First-principles data

Task: estimate the rev-vdW-DF2 result for a neutral W-on-Mo antisite (next to 12 Al) in ordered W0.5Mo1.5CuAl5 in Cmmm, No. 65 (32-atom simulation cell).
Answer: DOS near EF (about ±0.4 eV) 0.185 states/eV per atom

Task: estimate the PBEsol+DMFT result for Al6Rh5Pt in Cmmm, No. 65.
Answer: maximum dynamically screened moment of a d shell in the paramagnetic state 0.045 μ_B, largest unscreened (instantaneous) d-shell local moment 1.118 μ_B and m*/m_band 1.063

Q: What does r2SCAN+SOC give for a Sr-for-La substitution (12-fold site) in Sn2LaMg in I-42m, No. 121 (1/8 substitution) (remark: doubtful: it includes the strain energy of another functional's geometry)?
A: The substitutional energy is 0.84 eV.

Q: What does GW (G₀W₀@r2SCAN) give for a neutral vacancy on the O sublattice (next to 1 Al and 2 Ta) in Ta2AlScO8 in P2/m, No. 10 (24-atom simulation cell)?
A: The calculated largest spacing between adjacent energy levels near the Fermi level is 2.080 eV and the calculated HOMO-LUMO energy gap ΔEHL is 1.517 eV.

Task: estimate the r2SCAN+D3(BJ) result for CuIrBa2O6 in I4/m, No. 87 (remark: not the ground state).
Answer: DOS near EF (about ±0.4 eV) 0.313 states/eV per atom, DOS spin polarization near EF 50.81 % and largest local magnetic moment (spin contribution) 1.287 μ_B

Q: What does DFT-r2SCAN give for Ti2Ba2O5 in P4/mmm, No. 123?
A: The unit cell dimension a is 3.972 angstrom and the c-axis lattice parameter is 8.173 angstrom.

Q: What does DFT-r2SCAN give for NiZn2Li3Na3O6 in P31m, No. 157?
A: The atomic volume is 10.7 Å³ per atom.

Task: estimate the DFT-r2SCAN result for a sheet of Ca2HgI4 in R-3m (2 layers).
Answer: calculated Eg^dir 3.595 eV